First-principles data

| Crystal | Space group | Functional | Stiffness coefficient c11 [GPa] | Stiffness coefficient c12 [GPa] | Stiffness coefficient c13 [GPa] | Stiffness coefficient c22 [GPa] | Stiffness coefficient c23 [GPa] | Stiffness coefficient c33 [GPa] |
|---|---|---|---|---|---|---|---|---|
| orthorhombic ZrNiZn₂ | Pmmn | r2SCAN | 219 | 96.5 | 109 | 182 | 112 | 152 |